We ran PBEsol on the (101̄0) facet of AuRb₂Cl in R3̄m, No. 166 (d_slab = 8.1 Å) and found that its CBM depth below vacuum is 2.27 eV.
When ZrSe in P63/mmc is calculated with PBEsol, the C33 is 261.9 GPa, the C44 is 146.7 GPa, the ν_H is 0.247, the v_L (polycrystal) is 5.682 km/s, the polycrystalline transverse sound velocity is 3.296 km/s and the Θ_D (elastic) is 406.2 K.
When the (100) facet of Ga₂MoNb₂ in P4/mbm, No. 127 (d_slab = 10.1 Å) is calculated with HISS, the E_vac − E_F is 4.35 eV.
We ran r2SCAN on a neutral copper vacancy (10-fold site) in BiCu₃Ba₂O₆ in P4/mmm, No. 123 (supercell size: 48 atoms) and found that its DOS within ~0.4 eV of E_F is 0.495 states/eV per atom.
We ran r2SCAN+SOC on tantalum replacing titanium in L12 Al₃Ti (sublattice concentration 1/8) (remark: doubtful: it includes the strain energy of another functional's geometry) and found that its substitution energy E_sub is 0.86 eV.
When a neutral Hf vacancy in Hf4CuS8 in I-4m2 (26-atom cell, from the pure elements) is calculated with AM05 (remark: doubtful: it includes the strain energy of another functional's geometry), the energy of formation is 6.11 eV.
We ran PBEsol on GaInSc₆N₈ in C2, No. 5 and found that its E_form is -1.53 eV/atom.
When Y substituting for Sc in ScCuZrSe4 in Imma (1 in 4) is calculated with PET-MAD-S 1.6 (machine-learned potential), the substitution energy E_sub is -0.41 eV.
We ran PBEsol on the (101) facet of Sn₂AgRh₂ in P4/mbm, No. 127 (d_slab = 11.4 Å) and found that its E_vac − E_F is 4.48 eV.
We ran MS-PBEl on a neutral silicon vacancy (site 5 of 9) in Sn₂GeSi₉ in Pmm2, No. 25 (pure-element reservoirs, 48-atom supercell) (remark: doubtful: it includes the strain energy of another functional's geometry) and found that its energy of formation is 3.35 eV.
We ran PBEsol+DMFT on L10 PtNi in P4/mmm, No. 123 and found that its largest long-lived d-shell local moment in the paramagnetic state is 0.328 μB and its max. d-shell μ_inst is 1.065 μB.
When LaCr2SiGeC in P4mm is calculated with mBEEF (remark: doubtful: it includes the strain energy of another functional's geometry), the ΔE_mix vs. P4/mmm LaCr₂Si₂C and P4/mmm LaCr₂Ge₂C is 3.182 meV per atom.